Calculated properties

Si: the Si(001) surface with 2 Sn and 2 H added, structure 25a53b / DFT (r2SCAN) / energy relative to the starting structure: -3.39 eV